Calculations on the (001) surface of SrZrO3 [Pnma] (8.6 Å film) with r2SCAN+rVV10 yield an ionization potential (IP) of 6.07 eV.
Calculations on the (112̄0) hexagonal CaFCl surface [P6₃/mmc] (slab thickness = 7.9 Å) with PBE+D3(BJ) yield an ionization potential (IP) of 6.80 eV.
With r2SCAN+rVV10, we obtain for an atomically thin sheet of rhombohedral Hf₃Se₅Te [R3] (number of layers: 2) (remark: doubtful) an ionization potential (IP) of 5.47 eV.
With PBEsol, we obtain for the (112̄0) rhombohedral ZnSiAsSb surface [R3m] (slab thickness = 4.1 Å) an ionization potential (IP) of 5.22 eV.
With PBE, we obtain for the (0 0 1) rock-salt LuN surface (slab thickness = 11.7 Å) an ionization potential (IP) of 3.27 eV.
Calculations on the (010) surface of SnSi2Ge3 [Imm2] (12.0 Å film, hydrogen-capped) with HSE06@PBE yield an ionization potential (IP) of 4.46 eV.
With PBE, we obtain for a (0001)-oriented film of SiO₂ (approximately 9 Å thick, with Se on the outermost O sites) an ionization potential (IP) of 6.45 eV.
Calculations on the (1 0 0) orthorhombic PdSeS surface [Pca2₁] (slab thickness = 8.5 Å) with PBE yield an ionization potential (IP) of 5.10 eV.